Computed values

At the DFT-PBEsol level, YSc$_{2}$InN$_{4}$ [Pmmm] ((100) in-plane biaxial strain of +2%) shows a longest N–neighbour distance in the first coordination sphere of 2.382 Å and a lattice strain Δd/d$_{0}$ of the (100) planes of -0.954 %. At the DFT-PBE level, HfTaNbN$_{3}$ [Imm2] (ε_[001] = +3.6%, uniaxial) shows a longest N–neighbour distance in the first coordination sphere of 2.456 Å and an avg. transverse strain ε$_{T}$ of -0.971 %. At the DFT-PBE level, Ti$_{3}$HfCN$_{3}$ [Amm2] ((100) in-plane biaxial strain of +2.25%) shows a longest N–neighbour distance in the first coordination sphere of 2.298 Å and a lattice strain Δd/d$_{0}$ of the (100) planes of -1.263 %. At the DFT-PBEsol level, GeSi$_{5}$N$_{8}$ [Pm] ((010) in-plane biaxial strain of -1.2%) shows a longest N–neighbour distance in the first coordination sphere of 1.832 Å and a lattice strain Δd/d$_{0}$ of the (010) planes of 0.576 %.